Calculated properties

## gallium oxide, (0001) surface slab, about 9 Å thick
HSE06@PBE results
E_vac − E_CBM: 3.61 eV

## H4MgCdO4 in #12
r2SCAN+D3(BJ) results
effective mass of electrons: 0.38 m_0

## güggenite (MgCu2O3), (010) surface plane, 19.0 Å film
PBE results
remark: doubtful
spin polarization near the Fermi level: -6.86 %

## NbWS2Se2 in #187, Mo replacing W (Mo_W), 1 in 4
TPSS results
remark: doubtful
density of states within about 0.4 eV of the Fermi energy: 0.397 states/eV per atom